Calculations on the recoil ejection of O from the surface of rearranged form of amorphous SiO2 with OH (single recoil event of 12.58 eV, O knocked outward at 0° to the surface normal, starting 1.59 Å below the highest atom, 2 O-Si bonds to the substrate, 1.45 nm² supercell at 0 K) with r²SCAN molecular dynamics (remark: a learned potential made the glass) yield a potential energy gain after 4.5 fs of 2.10 eV, a potential energy gain after 9.73 fs of 5.67 eV, a potential energy gain after 15.32 fs of 7.82 eV, a potential energy gain after 23.79 fs of 8.91 eV, a potential energy gain after 32.79 fs of 9.71 eV and a potential energy gain after 44.79 fs of 10.20 eV.